## LiBiS2 [I41/amd]
HSE06 with spin-orbit coupling results
Eg(HSE06) − Eg(HSE06+SOC): 0.97 eV

## BiPdO2 [P21/m]
HSE06 with spin-orbit coupling results
Eg(HSE06) − Eg(HSE06+SOC): 0.00 eV